First-principles data

We ran rMS-RPBEl on KNa4I5 (R-3m) and found that its formation enthalpy is -1.36 eV/atom.
When Rh2GaGe (Fm-3m) is calculated with revTPSS, the formation enthalpy is -0.59 eV/atom.